Calculated properties

Crystal  Space group  Case  Theory  Result
Mg2GaPN4  Pmn21  -  r²SCAN+D3(BJ)-ATM  ε(0) 8.6
Fe12NiCo2Pt  Pmmm  -  PBEsol+DMFT  maximum long-time d-shell magnetic moment in the paramagnetic phase 2.161 μB; largest instantaneous d-electron local moment 2.535 μB
Na2AgP  Cmcm  sodium-site cadmium (Cd_Na), site fraction 1/16  PBEsol  calculated HOMO-LUMO gap 0.000 eV
Pt7Cu5  P4mm  -  PBEsol  bulk modulus K 235 GPa
PbC4O4  I41/amd  neutral O interstitial, 36-atom cell  HSE06  calculated largest gap near E_F 2.372 eV; calculated HOMO-LUMO gap 2.372 eV; net spin magnetisation per cell 2 μB; highest spin moment of any atom 1.716 μB
CuSn4(101) slab  P4/nbm  4.3 Å slab  HSE06  workfunction 4.41 eV
ScAg2InO4  P-3m1  -  MACE-MPA-0 (machine-learned potential)  C44 13.20 GPa; Poisson's ratio (Hill) 0.356
ordered Sc0.625In0.375N  R3m  indium-site aluminum (Al_In) (site 1 of 3), site fraction 1/9  r²SCAN  cell length a 3.218 Å; c lattice constant 62.48 Å; doped-site bond distance d_avg, averaged over the 6 nearest neighbours 2.152 Å; per-atom volume change ΔV/V_0 -1.435 %
double perovskite LiLa2SbO6  -  -  HSE06  calculated minimum direct band gap 6.343 eV
Pt3Pd7(100) slab  C2/m  6.9 Å slab  r²SCAN  surface energy γ 1.96 J m⁻²
Sn3SbBi3  P-1  neutral tin vacancy (V_Sn) (site 2 of 3), periodic cell with 28 atoms  HSE06  near-Fermi-level density of states (DOS, window half-width ≈ 0.4 eV) 0.468 states/eV per atom
Pb5Cd2Se2Te5  Cm  tellurium-site antimony (Sb_Te) (site 4 of 5), site fraction 1/15  r²SCAN  cell length a 7.709 Å; lattice constant b 4.448 Å; c lattice constant 25.56 Å; doped-site bond distance d_avg, averaged over the 6 nearest neighbours 3.084 Å; per-atom volume change ΔV/V_0 -0.401 %